{"compound": "monoclinic hafnium oxide", "system": "Ti interstitial (Ti_i), charge +3, spin 1/2, about C1 symmetry, nucleus: O with 1 Ti at 1.95 Å and 3 Hf at 2.13 to 2.23 Å, 1.95 Å from the atom with the most spin", "method": "r2SCAN on HSE06 geometries", "e²qQ/h for ¹⁷O [MHz]": -0.69, "site spin magnetisation (Voronoi-cell integration) [electrons]": 0.046}